DFT results

Formula & Case & Functional & Remark & Result \\
\hline
B at an interstitial site in the Σ3(111)[1-10] symmetric tilt grain boundary of bcc Mo & boron at an areal density of one atom per 0.17 nm² of interface, tensile loading normal to the interface at 0 K, transverse lattice held constant, 30-site bicrystal with a minimum width of 4.5 Å and interfaces 14 Å apart, strain based on the impurity-free bicrystal's length & r²SCAN & not fully relaxed & radius of the largest void, to the nearest nucleus (at 21% strain) 2.6 Å; largest lateral slip between neighbouring atoms (at 21% strain) 0.2 Å \\
Σ5 (210)[001] symmetric tilt grain boundary in fcc Cu & pulled along its normal at 0 K with the lateral lattice held, 30-site bicrystal 3.6 Å across at its narrowest with boundaries 12 Å apart, 520 eV cutoff, strain counted from the clean bicrystal's length & r²SCAN & not fully relaxed & radius of the largest void, to the nearest nucleus (at 21% strain) 2.9 Å; largest lateral slip between neighbouring atoms (at 21% strain) 1.3 Å \\
Zr substituting for Al at the Σ9 (221)[1-10] symmetric tilt grain boundary in CsCl-type NiAl & zirconium at an areal density of one atom per 0.25 nm² of interface, tensile loading normal to the interface at 0 K, transverse lattice held constant, 56-site bicrystal with a minimum width of 4.0 Å and interfaces 14 Å apart, strain based on the impurity-free bicrystal's length & r²SCAN & a lower structure of the boundary may exist; not fully relaxed & radius of the largest void, to the nearest nucleus (at 24% strain) 3.0 Å; largest lateral slip between neighbouring atoms (at 24% strain) 0.8 Å \\